Calculated properties

Mn4Fe4Co7Si5 [#1] by r2SCAN meta-GGA → largest atom-resolved magnetic moment 3.03 μB, magnetisation μ_0M 1.24 T, spin polarization ratio at the Fermi energy (absolute value) 100 %, energy of the lowest non-ferromagnetic order relative to the ferromagnetic state 44 meV per magnetic atom